r2SCAN run on intermetallic Sr₃Zn₈Al₃ [Immm] finished: ρλ along the worst axis = 33.0 ×10⁻¹⁶ Ω m²